First-principles data

Formula; Space group; System; Theory; WF [eV]
OsPS; No. 14; (001) slab; r²SCAN; 4.97
ThLa2Te3; No. 139; (110) slab; r²SCAN+rVV10; 2.87